Simulation summary

Task: estimate the r2SCAN+rVV10 result for rhombohedral Ta2CBi2 [R-3m, rhombohedral].
Answer: mean atomic volume 20.7 Å^3/atom

Task: estimate the r2SCAN+D4 result for trigonal PaPo2 [P-3m1, trigonal].
Answer: mean atomic volume 41.4 Å^3/atom